{"formula": "the intermediate in the aqueous cleavage of the Al-Sb bond of AlCl2(H2O)-SbH2 (a cluster model of AlSb) by water", "case": "3 further explicit waters, in pure water, hydrolysis; at this point: with the bond broken and no new group other than water on the metal", "xc": "ωB97M-V/SMD//B3LYP-D4", "IAO charge on the central Al atom [e]": 1.21, "IAO atomic charge on the departing Sb atom [e]": -0.46}